- NbTlRb2Cl6 (I4/m, #87): r2SCAN+rVV10 electron density of states mass 6.6 m_e, effective density of conduction states at 300 K 4.3e+20 per cm³, distance to the next conduction band of its spin 0.78 eV, hole mass 19 m_e, hole density of states mass 14 m_e, effective density of valence states at 300 K 1.3e+21 per cm³
- C4H6HgN8S2 (P2_1/c, #14): r2SCAN+rVV10 electron density of states mass 6.3 m_e, effective density of conduction states at 300 K 4e+20 per cm³, distance to the next conduction band 0.00 eV, hole mass 2.4 m_e, hole density of states mass 4.4 m_e, effective density of valence states at 300 K 2.3e+20 per cm³
- BeAg2SiS4 (I-4, #82): r²SCAN electron density of states mass 0.27 m_e, effective density of conduction states at 300 K 3.5e+18 per cm³, distance to the next conduction band 0.14 eV, hole mass 1.3 m_e, hole density of states mass 3.0 m_e, effective density of valence states at 300 K 1.3e+20 per cm³
- C34H24Cl2O6 (P-1, #2): r2SCAN+rVV10 electron density of states mass 8.7 m_e, effective density of conduction states at 300 K 6.4e+20 per cm³, distance to the next conduction band 0.01 eV, hole mass 4.5 m_e, hole density of states mass 4.6 m_e, effective density of valence states at 300 K 2.5e+20 per cm³
- AcTl2Na3O6 (C2/m, #12): r²SCAN electron density of states mass 0.30 m_e, effective density of conduction states at 300 K 4.2e+18 per cm³, distance to the next conduction band 2.12 eV, hole mass 1.7 m_e, hole density of states mass 3.4 m_e, effective density of valence states at 300 K 1.6e+20 per cm³
- ScAuO2 (P6_3/mmc, #194): r²SCAN electron density of states mass 1.1 m_e, effective density of conduction states at 300 K 2.9e+19 per cm³, distance to the next conduction band 0.82 eV, hole mass 0.71 m_e, hole density of states mass 3.4 m_e, effective density of valence states at 300 K 1.6e+20 per cm³
- CuLaTe2 (P2_1/c, #14): r2SCAN+rVV10 electron density of states mass 0.59 m_e, effective density of conduction states at 300 K 1.1e+19 per cm³, distance to the next conduction band 0.15 eV, hole mass 0.39 m_e, hole density of states mass 0.53 m_e, effective density of valence states at 300 K 9.7e+18 per cm³
- La2LiFrO4 (Cmcm, #63): r²SCAN electron density of states mass 0.84 m_e, effective density of conduction states at 300 K 1.9e+19 per cm³, distance to the next conduction band 0.22 eV, hole mass 4.9 m_e, hole density of states mass 5.3 m_e, effective density of valence states at 300 K 3.1e+20 per cm³
- ordered Rb1.5Li0.5PuS3 (C2/m, #12): r2SCAN+rVV10 electron density of states mass 11 m_e, effective density of conduction states at 300 K 8.9e+20 per cm³, distance to the next conduction band of its spin 0.03 eV, distance to the conduction bottom of the other spin 1.30 eV, hole mass 2.0 m_e, hole density of states mass 1.8 m_e
- YPm3Tl4S8 (R-3m, #166): r2SCAN+rVV10 electron density of states mass 1.4 m_e, effective density of conduction states at 300 K 4.1e+19 per cm³, distance to the next conduction band 0.05 eV, hole mass 0.36 m_e, hole density of states mass 0.38 m_e, effective density of valence states at 300 K 5.9e+18 per cm³
- Na2GaCrF8 (Cmmm): r2SCAN+U electron density of states mass 9.7 m_e, effective density of conduction states at 300 K 7.6e+20 per cm³, distance to the next conduction band of its spin 0.72 eV, distance to the conduction bottom of the other spin 0.88 eV, hole density of states mass 20 m_e, effective density of valence states at 300 K 2.3e+21 per cm³
- BaBePH (P3m1): r²SCAN electron density of states mass 2.2 m_e, effective density of conduction states at 300 K 8e+19 per cm³, distance to the next conduction band 2.22 eV, hole mass 1.2 m_e, hole density of states mass 1.9 m_e, effective density of valence states at 300 K 6.6e+19 per cm³
- Rh3NiNa3S8 (R-3m, #166): r²SCAN electron density of states mass 1.6 m_e, effective density of conduction states at 300 K 5.3e+19 per cm³, distance to the next conduction band 0.47 eV, hole mass 2.4 m_e, hole density of states mass 5.9 m_e, effective density of valence states at 300 K 3.6e+20 per cm³
- SbClF3 (Pm): r2SCAN+rVV10 electron density of states mass 1.2 m_e, effective density of conduction states at 300 K 3.2e+19 per cm³, distance to the next conduction band 2.23 eV, hole mass 1.5 m_e, hole density of states mass 3.2 m_e, effective density of valence states at 300 K 1.4e+20 per cm³
- Sc2BiRb3Se6 (C2/m, #12): r2SCAN+rVV10 electron density of states mass 2.0 m_e, effective density of conduction states at 300 K 7.3e+19 per cm³, distance to the next conduction band 0.04 eV, hole mass 1.2 m_e, hole density of states mass 4.7 m_e, effective density of valence states at 300 K 2.5e+20 per cm³
- FrZnCmSe3 (Cmcm): r2SCAN+rVV10 electron density of states mass 0.42 m_e, effective density of conduction states at 300 K 6.8e+18 per cm³, distance to the next conduction band of its spin 0.08 eV, hole mass 0.94 m_e, hole density of states mass 1.8 m_e, effective density of valence states at 300 K 6.3e+19 per cm³
- Mn2CrTaO6 (R3): r2SCAN+U electron density of states mass 6.3 m_e, effective density of conduction states at 300 K 4e+20 per cm³, distance to the next conduction band of its spin 0.00 eV, hole mass 8.1 m_e, hole density of states mass 11 m_e, effective density of valence states at 300 K 8.9e+20 per cm³
- K4N2Br3 (C2/c): r2SCAN+rVV10 electron density of states mass 12 m_e, effective density of conduction states at 300 K 1e+21 per cm³, distance to the next conduction band of its spin 0.00 eV, distance to the conduction bottom of the other spin 0.28 eV, hole density of states mass 10 m_e, effective density of valence states at 300 K 8.2e+20 per cm³
- Sn2As2Se5 (P-3m1, #164): r2SCAN+rVV10 electron density of states mass 0.37 m_e, effective density of conduction states at 300 K 5.7e+18 per cm³, distance to the next conduction band 0.39 eV, hole mass 0.19 m_e, hole density of states mass 0.91 m_e, effective density of valence states at 300 K 2.2e+19 per cm³
- InNiLa2O6 (P2_1/c, #14): r2SCAN+U electron density of states mass 3.6 m_e, effective density of conduction states at 300 K 1.7e+20 per cm³, distance to the next conduction band of its spin 0.00 eV, distance to the conduction bottom of the other spin 1.55 eV, hole mass 1.2 m_e, hole density of states mass 0.99 m_e
- ZnTmCsTe3 (Cmcm, #63): r2SCAN+rVV10 electron density of states mass 1.2 m_e, effective density of conduction states at 300 K 3.3e+19 per cm³, distance to the next conduction band 0.29 eV, hole mass 0.44 m_e, hole density of states mass 0.73 m_e, effective density of valence states at 300 K 1.6e+19 per cm³
- BaCsAs (Pnma, #62): r2SCAN+rVV10 electron density of states mass 0.65 m_e, effective density of conduction states at 300 K 1.3e+19 per cm³, distance to the next conduction band 0.04 eV, hole mass 1.3 m_e, hole density of states mass 1.5 m_e, effective density of valence states at 300 K 4.8e+19 per cm³
- NaCeTiO4 (P4/nmm): r2SCAN+U electron density of states mass 2.2 m_e, effective density of conduction states at 300 K 8e+19 per cm³, distance to the next conduction band of its spin 0.00 eV, distance to the conduction bottom of the other spin 0.02 eV, hole mass 4.0 m_e, hole density of states mass 2.7 m_e
- C22H18Ag4N4O8 (P-1, #2): r2SCAN+rVV10 electron density of states mass 10 m_e, effective density of conduction states at 300 K 8.5e+20 per cm³, distance to the next conduction band 0.38 eV, hole mass 8.0 m_e, hole density of states mass 9.6 m_e, effective density of valence states at 300 K 7.5e+20 per cm³
- C10H10Cl2N2S2Zn (C2/c): r2SCAN+rVV10 electron density of states mass 6.1 m_e, effective density of conduction states at 300 K 3.8e+20 per cm³, distance to the next conduction band 0.00 eV, hole mass 4.5 m_e, hole density of states mass 7.0 m_e, effective density of valence states at 300 K 4.6e+20 per cm³
- ferroelectric lead bismuth niobate: r²SCAN electron density of states mass 2.5 m_e, effective density of conduction states at 300 K 1e+20 per cm³, distance to the next conduction band 0.01 eV, hole mass 1.6 m_e, hole density of states mass 3.7 m_e, effective density of valence states at 300 K 1.8e+20 per cm³
- TiFe2Li3O6 (P-1, #2): r2SCAN+U electron density of states mass 7.8 m_e, effective density of conduction states at 300 K 5.4e+20 per cm³, distance to the next conduction band of its spin 0.00 eV, hole density of states mass 31 m_e, effective density of valence states at 300 K 4.3e+21 per cm³, distance to the next valence band of its spin 0.68 eV
- Ag2Na2KBr5 (C2/m, #12): r2SCAN+rVV10 electron density of states mass 0.31 m_e, effective density of conduction states at 300 K 4.4e+18 per cm³, distance to the next conduction band 1.81 eV, hole mass 1.8 m_e, hole density of states mass 5.5 m_e, effective density of valence states at 300 K 3.2e+20 per cm³
- Cu6NbVTe8 (P-42m): r2SCAN+rVV10 electron density of states mass 2.1 m_e, effective density of conduction states at 300 K 7.5e+19 per cm³, distance to the next conduction band 0.06 eV, hole mass 0.56 m_e, hole density of states mass 1.0 m_e, effective density of valence states at 300 K 2.6e+19 per cm³
- C20H8F10O4 (P-1, #2): r2SCAN+rVV10 electron density of states mass 3.9 m_e, effective density of conduction states at 300 K 2e+20 per cm³, distance to the next conduction band 1.44 eV, hole mass 3.5 m_e, hole density of states mass 4.5 m_e, effective density of valence states at 300 K 2.4e+20 per cm³
- CdNa2Ge2S6 (Cc, #9): r²SCAN electron density of states mass 0.80 m_e, effective density of conduction states at 300 K 1.8e+19 per cm³, distance to the next conduction band 0.00 eV, hole mass 1.7 m_e, hole density of states mass 1.7 m_e, effective density of valence states at 300 K 5.7e+19 per cm³
- RbIrS2 (R-3m): r²SCAN electron density of states mass 1.5 m_e, effective density of conduction states at 300 K 4.7e+19 per cm³, distance to the next conduction band 0.93 eV, hole mass 1.0 m_e, hole density of states mass 4.3 m_e, effective density of valence states at 300 K 2.2e+20 per cm³